At the r2SCAN level, Au$_4$MgCa$_2$Sr in R-3m, rhombohedral shows a modulus of the calcium nuclear quadrupole coupling e²Qq/h of 2.40 MHz, a position of the highest-frequency peak in the calcium NQR spectrum of 0.515 MHz, a V$_{zz}$(Mg) of -0.59 ×10²¹ V/m², a Mg quadrupolar asymmetry parameter η$_Q$ of 0.00, a modulus of the magnesium nuclear quadrupole coupling e²Qq/h of 2.84 MHz and a position of the highest-frequency peak in the magnesium NQR spectrum of 0.853 MHz.

According to r²SCAN+rVV10, In$_3$BiTe$_4$ in Immm, orthorhombic has a V$_{zz}$(Bi) of 13.5 ×10²¹ V/m², a Bi quadrupolar asymmetry parameter η$_Q$ of 0.11, a modulus of the bismuth nuclear quadrupole coupling e²Qq/h of 137 MHz and a position of the highest-frequency peak in the bismuth NQR spectrum of 22.9 MHz.

According to r2SCAN, AlIrHf in Cmcm, orthorhombic has an enthalpy of formation of -1.0 eV per atom.

At the r2SCAN level, FeCr$_3$P$_4$ in Pm, monoclinic shows a V$_{zz}$(Fe) of 1.84 ×10²¹ V/m² and a Fe quadrupolar asymmetry parameter η$_Q$ of 0.35.

At the r²SCAN+rVV10 shifted to the HSE06 gap level, C$_{15}$H$_{14}$N$_4$O$_5$ in P-1, triclinic shows an energy at which direct absorption first reaches 1 per micrometre of 3.48 eV, a theoretical absorption onset energy minus bandgap of 0.08 eV, an energy at which direct absorption first reaches 10 per micrometre of 3.63 eV, an α at 589 nm (direct transitions only) of 0.00 per μm and an ideal solar cell efficiency for a 0.5 μm thick absorber with direct absorption only of 1.3 %.

According to HSE06, Cu$_2$AgCaF$_8$ in I-4, tetragonal has a max. abs. magnetic moment per Cu atom (within atomic spheres) of 0.81 μB and a max. abs. magnetic moment per Ag atom (within atomic spheres) of 0.66 μB.

At the r²SCAN+rVV10 level, Au$_3$BaAs$_3$ in Pm-3n, cubic shows a free-carrier plasma frequency of 3.09 eV, an RMS Fermi velocity of 5.23 ×10⁵ m/s and a ρλ of 28.9 ×10⁻¹⁶ Ω m².

According to r2SCAN, Rh$_5$VTi$_2$ in Pbam, orthorhombic has an incompressibility of 236 GPa.

According to r2SCAN, IrCoMn$_2$Ti$_2$Si$_2$ in P-4m2, tetragonal has an enthalpy of formation of -0.6 eV per atom.

At the r2SCAN level, SnCuLu in P6$_3$mc, hexagonal shows a Bader partial charge averaged over Lu sites of 1.57 e, a Bader partial charge averaged over Cu sites of -0.65 e and a Bader partial charge averaged over Sn sites of -0.92 e.

At the r2SCAN level, Y$_2$SiO$_4$Se in Pbcm, orthorhombic shows an elastic stiffness constant C$_{11}$ of 208 GPa, an elastic stiffness constant C$_{12}$ of 79.1 GPa, an elastic stiffness constant C$_{13}$ of 57.4 GPa, an elastic stiffness constant C$_{22}$ of 228 GPa, an elastic stiffness constant C$_{23}$ of 67.0 GPa and an elastic stiffness constant C$_{33}$ of 215 GPa.

At the r²SCAN+rVV10 level, MnBa$_2$S$_4$ in Pnma, orthorhombic shows a mean Ba Bader volume of 26.2 Å³, a mean Mn Bader volume of 10.8 Å³ and a mean S Bader volume of 29.0 Å³.

At the r2SCAN level, Sn$_3$Pd$_2$RhSc$_3$ in P-62m, hexagonal shows an Im ε$_{inter}$ at ħω = 0.5 eV of 1.4, an Im ε$_{inter}$ at ħω = 0.75 eV of 3.8, an Im ε$_{inter}$ at ħω = 1 eV of 14, an Im ε$_{inter}$ at ħω = 1.25 eV of 26, an Im ε$_{inter}$ at ħω = 1.5 eV of 19 and an Im ε$_{inter}$ at ħω = 2 eV of 27.

According to r2SCAN, AlNiDy in P-62m, hexagonal has a mean Dy Bader volume of 16.7 Å³, a mean Ni Bader volume of 22.7 Å³ and a mean Al Bader volume of 14.0 Å³.

At the r²SCAN+rVV10 level, VC$_{10}$O$_6$N$_3$H$_8$ in C2, monoclinic shows an energy above the convex hull of 183 meV per atom, a cohesive energy E$_c$ of 5.32 eV per atom and a theoretical density of 1.95 g/cm3.

According to r2SCAN, Ta$_3$P$_6$TeO$_{24}$ in R3, rhombohedral has a number of 5p electrons per tellurium atom in filled states of 1.3, an occupied Te 5p band center relative to the valence band maximum of -9.61 eV, a number of 2p electrons per oxygen atom in filled states of 4.7 and an occupied O 2p band center relative to the valence band maximum of -6.86 eV.

According to r²SCAN+rVV10, Au2HfBr6 in C2/c has a mean Au Bader volume of 28.1 Å³, a mean Hf Bader volume of 12.7 Å³ and a mean Br Bader volume of 34.4 Å³.

At the r2SCAN level, YLaSb$_2$O$_8$ in I-4, tetragonal shows a shear modulus of elasticity of 40.5 GPa, a modulus of elasticity in tension of 110 GPa, a ν of 0.36, a theoretical density of 6.16 g/cm3, a bulk modulus −V(∂P/∂V) of 129 GPa and a universal anisotropy factor A$_U$ of 2.4.

At the r2SCAN level, NbPd9Sb2 in P4/mmm shows a free-carrier plasma frequency of 3.26 eV, an RMS Fermi velocity of 3.09 ×10⁵ m/s, a ρλ of 15.8 ×10⁻¹⁶ Ω m², a ħω_p,min of 2.72 eV, a largest principal plasma frequency of 3.50 eV and a resistivity–mean free path product along the best axis of 13.9 ×10⁻¹⁶ Ω m².

At the r2SCAN level, Ga$_2$ZnCu$_4$Ca in R-3m, rhombohedral shows a free-carrier plasma frequency of 6.48 eV, an RMS Fermi velocity of 8.53 ×10⁵ m/s, a ρλ of 10.6 ×10⁻¹⁶ Ω m², a ħω_p,min of 4.46 eV, a largest principal plasma frequency of 7.29 eV and a resistivity–mean free path product along the best axis of 8.92 ×10⁻¹⁶ Ω m².

According to r2SCAN, Ga$_2$ZnTi$_3$ in P4/mmm, tetragonal has an enthalpy of formation of -0.4 eV per atom.

According to HSE06, NbK$_2$F$_7$ in P2$_1$/c, monoclinic has a theoretical band gap of 7.0 eV.

According to r²SCAN+rVV10, Pd$_2$Y$_5$Te$_2$ in Cmce, orthorhombic has a V$_{zz}$(Pd) of 6.56 ×10²¹ V/m², a Pd quadrupolar asymmetry parameter η$_Q$ of 0.82, a modulus of the palladium nuclear quadrupole coupling e²Qq/h of 105 MHz, a position of the highest-frequency peak in the palladium NQR spectrum of 28.5 MHz, a V$_{zz}$(Te) of 4.44 ×10²¹ V/m² and a Te quadrupolar asymmetry parameter η$_Q$ of 0.94.

At the r2SCAN level, AuPd$_2$Mg$_6$ in P4$_2$/mnm, tetragonal shows an unscreened Drude ħω_p of 5.34 eV, a minimum unscreened ħω_p over polarizations of 5.09 eV, an energy of the lowest plasmon mode of 9.40 eV, a Q$_{LSP}$ (−ε′/ε″) at 633 nm of 1.4, a percentage of solar radiation absorbed by an opaque slab of 21 % and a visible transmittance T$_{vis}$ at a film thickness of 10 nm of 33 %.

According to r2SCAN, ZnAg$_6$F$_{12}$ in R-3, rhombohedral has a mean Ag Bader volume of 16.9 Å³, a mean Zn Bader volume of 8.4 Å³ and a mean F Bader volume of 13.3 Å³.

At the r2SCAN level, Sr2ScO4 in I4/mmm shows a ρ × λ (worst axis) of 53.3 ×10⁻¹⁶ Ω m² and a spin polarization of the current of -100 %.

At the r²SCAN+rVV10 level, Sn$_2$Sr$_4$Se$_9$ in Pbam, orthorhombic shows a mean Sr Bader volume of 19.1 Å³, a mean Sn Bader volume of 19.1 Å³ and a mean Se Bader volume of 33.5 Å³.

According to r2SCAN, Ni$_2$NbB$_2$ in I4/mmm, tetragonal has a Nb 4d projected DOS at the Fermi level (states/eV per Nb atom) of 0.68, a Ni 3d projected DOS at the Fermi level (states/eV per Ni atom) of 0.52 and a B 2p projected DOS at the Fermi level (states/eV per B atom) of 0.15.

According to r2SCAN, InCd$_2$CuS$_4$ in I-42m, tetragonal has a m$_e$* of 0.13 m_0.

At the r2SCAN level, Zr4NiCu in I422 shows an Im ε$_{inter}$ at ħω = 3 eV of 14 and an Im ε$_{inter}$ at ħω = 5 eV of 8.1.

According to r²SCAN+SOC, Rb2YBiO4 in P2/m has a VB spin splitting of 0.00 meV, a valence-band linear Rashba/Dresselhaus spin-splitting coefficient of 0.00 eV Å, a spin-orbit-induced spin splitting in the conduction band of 0.00 meV and a coefficient α of the linear-in-k spin splitting in the conduction band of 0.00 eV Å.

At the HSE06 level, MnAc$_2$O$_2$Se$_2$ in P-4m2, tetragonal shows a theoretical smallest direct gap of 3.17 eV and a theoretical band gap in the presence of spin-orbit coupling of 3.07 eV.